{"formula": "low-density a-InGaZnO4 (ρ = 5.24 g/cm³)", "case": "18 non-hydroxyl O atoms (those within 4 Å of the defect) at an O vacancy holding two H (charge +2; as one H on metal and a hydroxyl; the missing O was bonded to 2 Ga and 1 Zn; nearest metals Ga at 1.9 Å, Ga at 1.9 Å, Zn at 2.6 Å, In at 3.6 Å and Ga at 3.8 Å)", "xc": "r²SCAN", "remark": "not checked against measurements; a learned potential made the glass; without the cell's charged background, about 0.2 eV higher per unit of positive charge", "average initial-state O 1s core-level binding energy shift relative to the same atoms in the defect-free structure [eV]": 0.06}